amorphous In-Ga-Zn oxide (In:Ga:Zn = 1:2:1), O atom (bonded to 1 In and 2 Ga; 3.63 Å from the defect) (the higher in coupling of 2 such) at an O vacancy holding two H (charge 0; as two H on metals; the missing O was bonded to 1 Ga and 3 Zn; nearest metals Zn at 1.7 Å, Zn at 1.9 Å, Zn at 1.9 Å, Ga at 2.4 Å and In at 3.5 Å) / r2SCAN (remark: such values missed their lab check; a learned potential made the glass; includes a lasting rearrangement of the glass) / ¹⁷O QCC (C_Q) 6.08 MHz / EFG asymmetry parameter η 0.46
amorphous oxide with a metal composition of In:Ga:Zn = 4:2:3, O atom (bonded to 2 In, 1 Ga and 1 Zn at 1.85 to 2.25 Å), defect-free, melt-quenched sample 5 / LAK on r2SCAN geometries (remark: such values missed their lab check; a learned potential made the glass) / ¹⁷O QCC (C_Q) -1.90 MHz
amorphous In-Ga-Zn oxide (In:Ga:Zn = 1:3:2), O atom (neighbours Ga at 1.82 Å (which has 4 O), Zn at 1.94 Å (4 O), Ga at 1.97 Å (4 O); 2.6 Å from the defect) at interstitial H (charge -1; as H on metal; nearest metals Ga at 1.6 Å, Zn at 1.8 Å, Ga at 3.0 Å, Ga at 3.3 Å and Zn at 3.4 Å) / LAK on r2SCAN geometries (remark: such values missed their lab check; a learned potential made the glass; usually not the lowest form at this charge) / ¹⁷O QCC (C_Q) 6.11 MHz / EFG asymmetry parameter η 0.39
amorphous InGaZnO4, O atom (bonded to 2 In and 1 Ga; 2.90 Å from the defect) at interstitial H (charge -1; as H on metal; nearest metals In at 1.8 Å, In at 2.0 Å, Ga at 3.0 Å, Ga at 3.0 Å and In at 3.1 Å) / HSE06 on r2SCAN geometries (remark: such values missed their lab check; a learned potential made the glass; usually not the lowest form at this charge; includes a lasting rearrangement of the glass) / ¹⁷O QCC (C_Q) 5.18 MHz
amorphous gallium-zinc oxide (2:1 Ga:Zn), O atom (bonded to 2 Ga and 1 Zn; to 2 Ga and 2 Zn without the defect; 2.49 Å from the defect) at interstitial H (charge +1; as a hydroxyl; nearest metals Zn at 2.2 Å, Zn at 2.4 Å, Zn at 2.5 Å, Ga at 2.7 Å and Zn at 2.9 Å) / r2SCAN (remark: such values missed their lab check; a learned potential made the glass) / ¹⁷O QCC (C_Q) -3.89 MHz / EFG asymmetry parameter η 0.86
amorphous In-Ga-Zn oxide (In:Ga:Zn = 2:1:1), O atom (bonded to 3 In and 1 Ga; 2.43 Å from the defect) at an O vacancy (charge +2; the missing O was bonded to 2 In, 1 Ga and 1 Zn; nearest metals Zn at 2.2 Å, Ga at 2.4 Å, In at 2.4 Å, In at 2.6 Å and Zn at 3.5 Å) / HSE06 on r2SCAN geometries (remark: such values missed their lab check; a learned potential made the glass) / ¹⁷O QCC (C_Q) 4.51 MHz
amorphous In-Ga-Zn oxide (In:Ga:Zn = 2:2:1), O atom (of a hydroxyl; neighbours Zn at 2.00 Å (which has 4 O), In at 2.18 Å (6 O); H at 0.976 Å; 0.98 Å from the defect) at interstitial H (charge +1; as a hydroxyl; nearest metals Zn at 2.4 Å, Zn at 2.4 Å, In at 2.7 Å, In at 3.4 Å and Ga at 3.5 Å) / HSE06 on r2SCAN geometries (remark: such values missed their lab check; a learned potential made the glass) / ¹⁷O QCC (C_Q) 6.80 MHz / EFG asymmetry parameter η 0.73
amorphous In-Zn oxide (In:Zn = 1:3), O atom (bonded to 1 In and 3 Zn; 3.57 Å from the defect) at interstitial H (charge -1; as a hydroxyl; nearest metals Zn at 2.3 Å, Zn at 2.4 Å, Zn at 2.5 Å, Zn at 2.7 Å and Zn at 2.9 Å) / LAK on r2SCAN geometries (remark: such values missed their lab check; a learned potential made the glass; it may ionize in a larger cell; metals trap two of the electrons, and in HSE06 such forms are almost never as stable as charge +1; includes a lasting rearrangement of the glass) / ¹⁷O QCC (C_Q) -2.68 MHz
amorphous In-Ga oxide (In:Ga = 2:1), O atom (bonded to 3 In at 2.08 to 2.10 Å), defect-free, quenched sample 1 / LAK on r2SCAN geometries (remark: such values missed their lab check; a learned potential made the glass) / ¹⁷O QCC (C_Q) 4.58 MHz
amorphous oxide with a metal composition of In:Ga:Zn = 5:1:6, O atom (bonded to 2 In and 2 Zn at 2.04 to 2.28 Å), defect-free, melt-quenched sample 3 / r2SCAN with semicore states (remark: such values missed their lab check; a learned potential made the glass) / ¹⁷O QCC (C_Q) -2.07 MHz
amorphous oxide with a metal composition of In:Ga:Zn = 2:1:3, O atom (bonded to 2 In, 1 Ga and 1 Zn; 3.38 Å from the defect) at an O vacancy (charge 0; the missing O was bonded to 2 In and 1 Zn; nearest metals Zn at 1.7 Å, In at 1.9 Å, In at 2.1 Å, In at 3.3 Å and Zn at 3.5 Å) / r2SCAN (remark: such values missed their lab check; a learned potential made the glass; it may ionize in a larger cell) / ¹⁷O QCC (C_Q) 3.78 MHz / EFG asymmetry parameter η 0.71
amorphous oxide with a metal composition of In:Ga:Zn = 1:1:4, O atom (of a hydroxyl; neighbours Ga at 1.89 Å (which has 4 O), Zn at 2.05 Å (3 O), Zn at 2.26 Å (5 O); H at 0.976 Å; 0.98 Å from the defect) at interstitial H (charge -1; as a hydroxyl; nearest metals Zn at 2.4 Å, Zn at 2.5 Å, Ga at 2.5 Å, Ga at 2.8 Å and In at 3.2 Å) / LAK on r2SCAN geometries (remark: such values missed their lab check; a learned potential made the glass; it may ionize in a larger cell; metals trap two of the electrons, and in HSE06 such forms are almost never as stable as charge +1; includes a lasting rearrangement of the glass) / ¹⁷O QCC (C_Q) -5.55 MHz / EFG asymmetry parameter η 0.43
amorphous In2O3, O atom (bonded to 4 In; 3.14 Å from the defect) at an O vacancy (charge 0; the missing O was bonded to 3 In; nearest metals In at 1.9 Å, In at 2.4 Å, In at 3.1 Å, In at 3.7 Å and In at 3.8 Å) / LAK on r2SCAN geometries (remark: such values missed their lab check; a learned potential made the glass; the structure isn't a minimum in HSE06; it may ionize in a larger cell; includes a lasting rearrangement of the glass) / ¹⁷O QCC (C_Q) -1.78 MHz
amorphous Ga2O3, O atom (neighbours Ga at 1.89 Å (which has 5 O), Ga at 2.05 Å (5 O), Ga at 2.07 Å (4 O), Ga at 2.16 Å (5 O); 3.45 Å from the defect) at an O vacancy (charge +2; the missing O was bonded to 3 Ga; nearest metals Ga at 2.4 Å, Ga at 2.5 Å, Ga at 2.6 Å, Ga at 3.5 Å and Ga at 3.5 Å) / HSE06 on r2SCAN geometries (remark: such values missed their lab check; a learned potential made the glass; includes a lasting rearrangement of the glass) / ¹⁷O QCC (C_Q) 3.66 MHz / EFG asymmetry parameter η 0.87
amorphous oxide with a metal composition of In:Ga:Zn = 5:1:3, O atom (bonded to 3 In; to 3 In and 1 Ga without the defect; 3.08 Å from the defect) at an O vacancy (charge +2; the missing O was bonded to 3 In and 1 Zn; nearest metals In at 2.3 Å, In at 2.7 Å, Zn at 2.7 Å, In at 2.8 Å and In at 3.4 Å) / r2SCAN (remark: such values missed their lab check; a learned potential made the glass; includes a lasting rearrangement of the glass) / ¹⁷O QCC (C_Q) 4.60 MHz / EFG asymmetry parameter η 0.89
amorphous gallium-zinc oxide (5:1 Ga:Zn), O atom (bonded to 2 Ga and 1 Zn; 2.91 Å from the defect) at an O vacancy holding one H (charge -1; as H on metal; the missing O was bonded to 2 Ga and 2 Zn; nearest metals Ga at 1.4 Å, Ga at 1.7 Å, Ga at 2.1 Å, Ga at 3.0 Å and Ga at 3.6 Å) / HSE06 on r2SCAN geometries (remark: such values missed their lab check; a learned potential made the glass; metals trap two of the electrons, and in HSE06 such forms are almost never as stable as charge +1) / ¹⁷O QCC (C_Q) 4.27 MHz
amorphous oxide with a metal composition of In:Ga:Zn = 1:1:2, O atom (bonded to 1 In, 1 Ga and 1 Zn at 1.78 to 2.13 Å), defect-free, melt-quenched sample 1 / r2SCAN with semicore states (remark: such values missed their lab check; a learned potential made the glass; the sign means little, as η is near 1) / ¹⁷O QCC (C_Q) -3.82 MHz
amorphous oxide with a metal composition of In:Ga:Zn = 1:3:6, O atom (bonded to 1 In, 1 Ga and 1 Zn; 2.71 Å from the defect) at interstitial H (charge +1; as a hydroxyl; nearest metals Zn at 2.5 Å, In at 2.5 Å, Zn at 2.8 Å, In at 2.8 Å and Zn at 2.8 Å) / LAK on r2SCAN geometries (remark: such values missed their lab check; a learned potential made the glass) / ¹⁷O QCC (C_Q) 4.07 MHz
amorphous indium-zinc oxide (1:1 In:Zn), O atom (bonded to 3 In and 1 Zn; 3.27 Å from the defect) at an O vacancy (charge 0; the missing O was bonded to 1 In and 3 Zn; nearest metals In at 1.5 Å, Zn at 1.7 Å, Zn at 2.4 Å, Zn at 2.4 Å and In at 3.4 Å) / HSE06 on r2SCAN geometries (remark: such values missed their lab check; a learned potential made the glass) / ¹⁷O QCC (C_Q) 2.03 MHz
amorphous indium-gallium oxide (3:1 In:Ga), O atom (bonded to 4 In at 2.14 to 2.47 Å), defect-free, melt-quenched sample 2 / r2SCAN with semicore states (remark: such values missed their lab check; a learned potential made the glass) / ¹⁷O QCC (C_Q) -1.85 MHz
amorphous indium-zinc oxide (1:2 In:Zn), O atom (of a hydroxyl; neighbours Zn at 1.94 Å (which has 4 O), In at 2.33 Å (4 O), In at 2.47 Å (7 O); H at 0.976 Å; 0.98 Å from the defect) at interstitial H (charge -1; as a hydroxyl; nearest metals Zn at 2.4 Å, Zn at 2.5 Å, In at 2.6 Å, In at 2.6 Å and In at 2.8 Å) / HSE06 on r2SCAN geometries (remark: such values missed their lab check; a learned potential made the glass; it may ionize in a larger cell; metals trap two of the electrons, and in HSE06 such forms are almost never as stable as charge +1; includes a lasting rearrangement of the glass) / ¹⁷O QCC (C_Q) -5.66 MHz / EFG asymmetry parameter η 0.32
amorphous indium-zinc oxide (1:5 In:Zn), O atom (bonded to 1 In and 3 Zn; 3.36 Å from the defect) at an O vacancy holding one H (charge -1; as H on metal; the missing O was bonded to 4 Zn; nearest metals Zn at 1.8 Å, Zn at 1.9 Å, Zn at 2.2 Å, Zn at 2.8 Å and Zn at 3.4 Å) / HSE06 on r2SCAN geometries (remark: such values missed their lab check; a learned potential made the glass; it may ionize in a larger cell; metals trap two of the electrons, and in HSE06 such forms are almost never as stable as charge +1) / ¹⁷O QCC (C_Q) 2.79 MHz
amorphous oxide with a metal composition of In:Ga:Zn = 1:4:1, O atom (bonded to 3 Ga; 2.76 Å from the defect) at an O vacancy holding one H (charge +1; as H on metal; the missing O was bonded to 1 In and 2 Ga; nearest metals Ga at 1.7 Å, Ga at 1.9 Å, In at 2.2 Å, Ga at 3.4 Å and In at 3.4 Å) / r2SCAN (remark: such values missed their lab check; a learned potential made the glass) / ¹⁷O QCC (C_Q) 5.76 MHz / EFG asymmetry parameter η 0.31
amorphous In-Ga oxide (In:Ga = 1:5), O atom (bonded to 2 Ga; to 3 Ga without the defect; 3.50 Å from the defect) at interstitial H (charge +1; as a hydroxyl; nearest metals Ga at 2.3 Å, Ga at 2.4 Å, Ga at 2.5 Å, Ga at 2.8 Å and Ga at 3.4 Å) / LAK on r2SCAN geometries (remark: such values missed their lab check; a learned potential made the glass; includes a lasting rearrangement of the glass; the sign means little, as η is near 1) / ¹⁷O QCC (C_Q) 4.10 MHz